DFT results

PET-OMat-S (machine-learned potential) predicts that CoN (F-43m) has a shear modulus (Hill average) of 32.68 GPa, a Young's modulus (Hill average) of 93.78 GPa, an elastic constant C11 of 277.3 GPa, an elastic constant C12 of 222.1 GPa, an elastic constant C44 of 36.56 GPa and a Poisson's ratio (Hill average) of 0.435. PBEsol gives ordered Ba0.5Sr0.5Cl2 (P4/mmm) a shear modulus (Hill average) of 13.48 GPa, a Young's modulus (Hill average) of 35.91 GPa, an elastic constant C11 of 52.61 GPa, an elastic constant C12 of 31.13 GPa and an elastic constant C13 of 22.09 GPa. CHGNet 0.3.0 (machine-learned potential) gives WHf2SiO8 (P2) a shear modulus (Hill average) of 59.52 GPa, a Young's modulus (Hill average) of 162.1 GPa, a Poisson's ratio (Hill average) of 0.362, a longitudinal speed of sound in a polycrystal of 5.651 km/s, a transverse speed of sound in a polycrystal of 2.629 km/s and an elastic Debye temperature of 394.0 K. SevenNet-0 (machine-learned potential) gives Zn2In2O5 (P6_3/mmc) a shear modulus (Hill average) of 40.64 GPa, a Young's modulus (Hill average) of 110.9 GPa, an elastic constant C11 of 210.8 GPa, an elastic constant C12 of 144.9 GPa, an elastic constant C13 of 84.17 GPa and an elastic constant C33 of 195.6 GPa. PET-OMat-S (machine-learned potential) gives ZrNbSi2 (Pmc2_1) a shear modulus (Hill average) of 102.3 GPa, a Young's modulus (Hill average) of 252.8 GPa and a highest zone-centre vibration of the computed cell of 420.9 cm⁻¹. PET-OMat-S (machine-learned potential) predicts that Na2CoHfO4 (C2/m) has a shear modulus (Hill average) of 60.40 GPa, a Young's modulus (Hill average) of 151.0 GPa, a Poisson's ratio (Hill average) of 0.250, a longitudinal speed of sound in a polycrystal of 5.445 km/s, a transverse speed of sound in a polycrystal of 3.143 km/s and an elastic Debye temperature of 456.4 K. PET-OMat-S (machine-learned potential) gives ordered Cd1.5Zn1.5P2 (P-43m) a shear modulus (Hill average) of 17.01 GPa, a Young's modulus (Hill average) of 46.31 GPa, an elastic constant C11 of 90.55 GPa, an elastic constant C12 of 38.24 GPa and an elastic constant C44 of 12.66 GPa. PET-MAD-S 1.6 (machine-learned potential) predicts that ordered Ta0.5Nb0.5W (Pmmm) has a shear modulus (Hill average) of 72.10 GPa, a Young's modulus (Hill average) of 191.2 GPa, a Poisson's ratio (Hill average) of 0.326, a longitudinal speed of sound in a polycrystal of 4.211 km/s, a transverse speed of sound in a polycrystal of 2.139 km/s and an elastic Debye temperature of 278.1 K. MACE-MPA-0 (machine-learned potential) gives CuIn2Sn2 (C2/c) a shear modulus (Hill average) of 10.62 GPa, a Young's modulus (Hill average) of 29.53 GPa, a Poisson's ratio (Hill average) of 0.390, a longitudinal speed of sound in a polycrystal of 2.838 km/s, a transverse speed of sound in a polycrystal of 1.206 km/s and an elastic Debye temperature of 140.5 K. PBE+D3(BJ) predicts that InTe (P-6m2) has a shear modulus (Hill average) of 13.50 GPa, a Young's modulus (Hill average) of 33.99 GPa, an elastic constant C11 of 50.38 GPa, an elastic constant C12 of 17.96 GPa and an elastic constant C13 of 12.11 GPa. SevenNet-0 (machine-learned potential) gives Ba2ZrTiO6 (P4mm) a shear modulus (Hill average) of 78.92 GPa, a Young's modulus (Hill average) of 197.4 GPa, an elastic constant C11 of 267.8 GPa, an elastic constant C12 of 86.66 GPa, an elastic constant C13 of 80.67 GPa and an elastic constant C33 of 179.5 GPa. MACE-MPA-0 (machine-learned potential) gives ZnCdGaSc3O8 (R3m) a shear modulus (Hill average) of 56.42 GPa, a Young's modulus (Hill average) of 150.3 GPa, an elastic constant C11 of 244.2 GPa, an elastic constant C12 of 114.4 GPa, an elastic constant C13 of 95.38 GPa and an elastic constant C33 of 246.2 GPa.